PBEsol+DMFT predicts that the (100) surface of TaCo3 [I4/mmm] (7.2 Å film) has a largest persistent d-electron local moment in the paramagnet of 1.051 μB, an instantaneous d-shell moment (maximum over sites) of 1.676 μB and a quasiparticle mass enhancement 1/Z of 2.118.